Computed values

r2SCAN's bands fitted to HSE06's (with spin-orbit coupling) predicts that AuScS2 (R-3m) has a HSE06+SOC band gap of the bands used of 2.06 eV.

r2SCAN's bands fitted to HSE06's (with spin-orbit coupling) gives monoclinic SiTeS (P2₁/c) a HSE06+SOC band gap of the bands used of 2.76 eV.